CdMg3Zn2O6 [P1]; DFT-LDA (remark: doubtful: it includes the strain energy of another functional's geometry); energy of mixing from CdZn5O6 and CdMg5O6 in the R3 structure: -1.864 meV/atom